First-principles data

gas-phase reaction NbI2 → NbI + I; PBE0-D3(BJ); d(Nb-I) to the leaving ligand in the reactant 2.644 angstrom; summed Wiberg-Mayer bond order to the departing ligand 1.04; relaxed stretching force constant of the bond being broken 162 N/m; QTAIM charge of the leaving ligand in the reactant -0.54 e; vertical bond dissociation energy, electronic energy only 368 kJ mol⁻¹
the gas-phase reaction NbCl4I → NbCl4 + I; PBE0-D3(BJ); d(Nb-I) to the leaving ligand in the reactant 2.635 angstrom; summed Wiberg-Mayer bond order to the departing ligand 1.15; relaxed stretching force constant of the bond being broken 137 N/m; QTAIM charge of the leaving ligand in the reactant -0.31 e; vertical bond dissociation energy, electronic energy only 281 kJ mol⁻¹
gas-phase reaction NbOI3 → NbOI2 + I; PBE0-D3(BJ); d(Nb-I) to the leaving ligand in the reactant 2.633 angstrom; summed Wiberg-Mayer bond order to the departing ligand 1.06; relaxed stretching force constant of the bond being broken 184 N/m; QTAIM charge of the leaving ligand in the reactant -0.42 e; vertical bond dissociation energy, electronic energy only 338 kJ mol⁻¹
the gas-phase reaction Nb(NtBu)I3 → Nb(NtBu)I2 + I; PBE0-D3(BJ); d(Nb-I) to the leaving ligand in the reactant 2.650 angstrom; summed Wiberg-Mayer bond order to the departing ligand 1.00; relaxed stretching force constant of the bond being broken 171 N/m; QTAIM charge of the leaving ligand in the reactant -0.47 e; vertical bond dissociation energy, electronic energy only 354 kJ mol⁻¹